Calculated properties

r2SCAN-D4/SMD//B3LYP-D4 gives the aqueous cleavage of the Si-N bond of Si(NH2)2(OH)-NHSiH3 (a cluster model of silicon nitride) by water (6 further explicit waters, in pure water, associative path) (remark: this method missed its lab check) a G$_{rel}$ of the 5th intermediate (adduct, T = 25 °C, referenced to separated reactants) of -0.2 kJ mol⁻¹ and a relative free energy of the product complex (PC) at 25 °C, with the sum of the isolated reactants set to zero of -61.3 kJ mol⁻¹.